Formula & Space group & Method & Energy separation ΔE to the next valence band [eV] \\
\hline
HfHSBr & R3m & r2SCAN+rVV10 & 1.24 \\
Nb3SeI3Br4 & P3m1 & r2SCAN+rVV10 & 0.00 \\
Hg2CaTeO6 & R-3 & r²SCAN & 0.00 \\
CsZnGaF6 & Imma & r²SCAN & 0.69 \\
wurtzite lanthanum nitride & P63mc & r²SCAN & 0.87 \\
spinel MgIn2O4 & Fd-3m & r²SCAN & 0.00 \\
In2Na2S3 & C2/m & r²SCAN & 0.72 \\
GaSe & P-6m2 & r2SCAN+rVV10 & 1.10 \\
ordered Mg0.5Cd0.5Te & Pm & r2SCAN+rVV10 & 0.01 \\
Sr2GaVO6 & Fm-3m & r²SCAN & 0.00 \\
NaAlF4 & Cmcm & r²SCAN & 0.09 \\
calcium pyroniobate & P-1 & r²SCAN & 0.16 \\
Ga4BaO7 & Pmn21 & r²SCAN & 0.00 \\
WNa4O5 & P-1 & r²SCAN & 0.00 \\
PbCa2SrSe4 & P2/m & r2SCAN+rVV10 & 0.51 \\
TiLi2OS2 & P21/c & r²SCAN & 0.00 \\